Computed values

HSE06 predicts that Nd10S19 [P42/n] (remark: 4f levels left out) has a calculated Eg^dir of 1.19 eV.
HSE06 predicts that Fe3Ni2Pd3 [Pmmm] has a calculated band gap Eg of 0.0 eV.